Calculated properties

formula  system  functional  remark  result
Co_5 on ML 1T-HfS2  lowest-energy non-flat-lying structure  r²SCAN+rVV10  -  closest Co···Co contact within the cluster 2.33 Å; closest contact with a surface S atom 2.11 Å; Bader net charge on the supported cluster (positive = electron-deficient) 1.15 e; sum of the Hirshfeld spin moments of the cluster atoms 7.8 μB; cluster/support interaction energy with the isolated cluster kept at its adsorbed geometry (positive for attraction) 8.08 eV
Co_2 cluster on the bare (0001) surface of θ-TaN with Ta as the outermost layer  energetically preferred flat adsorption geometry  PBEsol  its magnetic state differs between methods  closest Co···Co contact within the cluster 2.82 Å; closest contact with a surface Ta atom 2.40 Å; Bader net charge on the supported cluster (positive = electron-deficient) -1.11 e; sum of the Hirshfeld spin moments of the cluster atoms 0.0 μB; cluster/support interaction energy with the isolated cluster kept at its adsorbed geometry (positive for attraction) 9.79 eV
cobalt cluster containing 3 atoms, supported on molybdenum(110)  energetically preferred flat adsorption geometry  r²SCAN+rVV10  its magnetic state differs between methods  closest Co···Co contact within the cluster 2.45 Å; closest contact with a surface Mo atom 2.41 Å; Bader net charge on the supported cluster (positive = electron-deficient) -0.63 e; sum of the Hirshfeld spin moments of the cluster atoms 5.7 μB; cluster/support interaction energy with the isolated cluster kept at its adsorbed geometry (positive for attraction) 9.62 eV